First-principles data

Q: What does MS1 give for LuAlO3 in R32?
A: The energy of formation is -3.3 eV/atom.